monoclinic CrSr₂O₅ [No. 12] was studied in r2SCAN+U, where its magnetization M equals 0.00 μB per atom.